Calculated properties

Q: What does r²SCAN give for BSi2As in I-42d (+1.5% biaxial strain in the (001) plane)?
A: The lowest zone-center optical phonon frequency (negative if imaginary) is 159.1 cm⁻¹.

Q: What does MS-PBEl give for AlCuNiZr in F-43m (+0.75% (001) biaxial strain)?
A: The theoretical band gap is 0.00 eV.

Q: What does HSE give for LaPdSb in F-43m?
A: The theoretical smallest direct gap is 1.339 eV, the harmonic mean of the directional hole effective masses is 0.166 m0, the Hill shear modulus is 37.64 GPa, the Young's modulus (Voigt–Reuss–Hill average) is 98.08 GPa, the C11 is 145.3 GPa and the C12 is 51.71 GPa.

Q: What does rev-vdW-DF2 give for Mo<sub>2</sub>Se<sub>6</sub>Ti in C2/m (fixed Zr<sub>2</sub>TiSe<sub>6</sub> cell)?
A: The theoretical band gap is 0.00 eV.

Q: What does r2SCAN+SOC give for Hf<sub>2</sub>SnTa in Cmcm?
A: The enthalpy of formation is -0.22 eV atom⁻¹.

Task: estimate the LDA result for AlO<sub>4</sub>Zn<sub>3</sub> in I-42m.
Answer: electronic DOS in a window of about ±0.2 eV centered on the Fermi energy 0.105 states/eV per atom

Task: estimate the GGA-PBEsol result for AlAsNi<sub>5</sub> in P4/mmm.
Answer: electronic DOS in a window of about ±0.2 eV centered on the Fermi energy 0.197 states/eV per atom, Hill shear modulus 89.14 GPa, Young's modulus (Voigt–Reuss–Hill average) 231.7 GPa, C11 280.1 GPa, C12 139.2 GPa and C13 155.8 GPa

Task: estimate the GGA-PBEsol result for NaCl-type SY.
Answer: B<sub>0</sub> 105 GPa
In experiments on it, the bulk modulus is 93 GPa.